Calculated properties

We ran DFT-r2SCAN on a substitutional B impurity at the Si site paired with a substitutional S impurity at the C site (B_Si–S_C) in 4H-carborundum (4H polytype, charge state +1, point group Cs) and found that its average B–C bond length over 3 bonds to the defect B is 1.689 Å and its net spin magnetic moment is 0 μ_B.